Within DFT (r2SCAN), Na2LaBiTeS3 (Pm, no. 6) is found to have a mean atomic volume of 27.0 Å^3/atom.